GaB₃N₂P₂ (space group No. 6) by PBEsol → theoretical density 3.375 g/cm3, nearest-neighbor distance averaged over all atoms 1.663 angstrom, a 3.449 angstrom, lattice parameter b 2.717 angstrom, unit-cell edge length c 10.09 angstrom, angle β between the conventional lattice vectors a and c 90.07 °
Ta₆V₂Au (space group No. 71) by HSE12s → theoretical Eg 0.0 eV